formula, space group, method, magnetic moment [μB/atom]
NiTiO(PO4), C2/c, r2SCAN+U, 0.38
Ca3Br2F4, I4/mmm, hybrid DFT (HSE06), 0.00
LaRhN, "P42/mmc, no. 131", DFT (r2SCAN), 0.00
BaBiO3, I4/m, r2SCAN+rVV10, 0.00
Rb3K2Au4Cl, "R-3m, no. 166", DFT (r2SCAN), 0.00
BaFe2SeS3, "Cm, no. 8", DFT (r2SCAN), 0.00
delafossite LaCuO2, R-3m, DFT (r2SCAN), 0.00
In2TiBr6, "I4/m, no. 87", r2SCAN+rVV10, 0.00
ScNbO3(TeO3), "P3, no. 143", hybrid DFT (HSE06), 0.00
Ta2ReB2, "P4/mbm, no. 127", DFT (r2SCAN), 0.00
Eu3(BO3)2, "R-3m, no. 166", DFT (r2SCAN), 1.91
ThIn, "I4/mmm, no. 139", DFT (PBEsol), 0.00